Crystal, Symmetry, Case, Theory, Result
antifluorite Ir2P, -, -, LDA, electronic density of states near the Fermi level (within about 0.2 eV) 0.319 states/eV per atom; avg. Fermi velocity v_F 9.395 10⁵ m/s
rhombohedral Fe3Co2, "R-3m, rhombohedral", -, GGA-PBE, electronic density of states near the Fermi level (within about 0.2 eV) 0.775 states/eV per atom; spin polarization near E_F -59.13 %; largest on-site spin moment 2.600 μB
B11 TiAg(1 1 0), -, 8.1 Å thin film, GGA-PBEsol, electronic density of states near the Fermi level (within about 0.2 eV) 1.156 states/eV per atom
cubic TaW(1 1 0), "Pm-3m, cubic", 11.5 Å thin film, LDA, electronic density of states near the Fermi level (within about 0.2 eV) 0.802 states/eV per atom